| formula | space group | case | theory | remark | result |
|---|---|---|---|---|---|
| CdHgSTe | P3m1, trigonal | (11-20) face, 8.9 Å slab | PBEsol+D3(BJ) | - | ionization energy 5.6 eV |
| WVS2Se2 | P3m1 | P substituting for S (next to 3 V), 25% P | LDA (VWN) | doubtful: the smearing may have much effect on the result | spin polarisation near the Fermi level -1.21 %; net spin moment of the cell 0.250 μB; largest spin moment on one atom 0.214 μB |